DFT results

At the MS0 level, TlFeH6 (R-3) (remark: not the ground state) shows a formation energy of 0.40 eV/atom.

According to SCAN+rVV10, SrMnSb2 (P4/nmm) (+0.75% isotropic strain within the (001) plane) has a volume of 27.9 Å³/atom.

At the BEEF-vdW level, LiCr2IO6 (R3) (remark: doubtful: it includes the strain energy of another functional's geometry) shows a formation energy of -1.40 eV/atom.

At the HSE06 level, Ni2Cu2In5Bi (P3m1) shows a volume of 19.3 Å³/atom.